First-principles data

## hydroxylated wurtzite ZnO(0001), with 5.6 bridging OH per nm², reaction O-H* + Ta(NMe2)5 → O-Ta(NMe2)4* + HNMe2 (first ligand exchange), 1.08 nm² cell
r²SCAN+rVV10 results
remark: the polar slab has an unscreened field
TS distance between the H and N atoms that become bonded: 1.26 Å
TS distance between the Ta and O atoms that become bonded: 2.11 Å
transition-state interatomic distance of the O–H bond broken in the reaction: 1.25 Å
transition-state interatomic distance of the Ta–N bond broken in the reaction: 2.32 Å
lower limit of the transition-state imaginary frequency: 804 cm^-1

## α-cristobalite SiO<sub>2</sub>(101) surface with a single-silanol density of 4.9 nm⁻², reaction O-H* + V(NMe2)4 → O-V(NMe2)3* + HNMe2 (first ligand exchange), periodic surface cell, 1.63 nm²
r²SCAN+rVV10 results
TS distance between the H and N atoms that become bonded: 1.29 Å
TS distance between the V and O atoms that become bonded: 3.67 Å
transition-state interatomic distance of the O–H bond broken in the reaction: 1.19 Å
transition-state interatomic distance of the V–N bond broken in the reaction: 1.97 Å
lower limit of the transition-state imaginary frequency: 495 cm^-1

## hydroxylated m-ZrO<sub>2</sub>(001) surface with 7.5 nm⁻² of bridging OH, reaction O-Zr(NMe2)3* + H2O → O-Zr(NMe2)2(OH)* + HNMe2 (co-reactant's ligand exchange; following O-H* + Zr(NMe2)4 → O-Zr(NMe2)3* + HNMe2; the grafted Zr is bonded to two O and one OH of the surface), slab area 1.07 nm² per cell
r²SCAN+rVV10 results
saddle-point distance R(H···N) of the bond formed in the reaction: 1.56 Å
saddle-point distance R(Zr···O) of the bond formed in the reaction: 2.32 Å
saddle-point distance R(O···H) of the bond broken in the reaction: 1.07 Å
saddle-point distance R(Zr···N) of the bond broken in the reaction: 2.23 Å

## clean (111) surface of Ni, reaction N2H4 → NHNH2* + H* (dissociative adsorption), periodic surface cell, 0.83 nm²
r²SCAN+rVV10 results
transition-state interatomic distance of the H–N bond broken in the reaction: 1.43 Å
lower limit of the transition-state imaginary frequency: 1166 cm^-1